With PBE+D3(BJ), we obtain for the Sn_Ga defect (site 3 of 4) in ordered GaSe0.75S0.25 [P3m1, trigonal] (1 of 16 replaced) a lattice parameter a of 3.758 angstrom, a cell parameter along the c axis of 15.78 angstrom, a doped-site bond distance d_avg, averaged over the 4 nearest neighbours of 2.639 angstrom and a relative change in volume per atom of 0.645 %. With MS2, we obtain for the In_Si defect (site 3 of 3) in HfSiC2 [P3m1, trigonal] (1 of 9 replaced) a largest single-site spin moment (m_max) of 0.102 μB. With PBEsol, we obtain for ordered Ga0.6Al0.4P [Cm, monoclinic] a lattice parameter a of 6.668 angstrom, a b of 3.863 angstrom, a cell parameter along the c axis of 15.87 angstrom, a ρ of 3.430 g/cm3, an average nearest-neighbor distance ⟨d_NN⟩ of 2.357 angstrom and an average distance between Ga and its 4 nearest neighbours of 2.358 angstrom. Calculations on the (010) surface plane of sinoite (Si2N2O) (11.1-Å-thick slab) with PBEsol+D3 yield a surface energy per unit area of 2.50 J/m².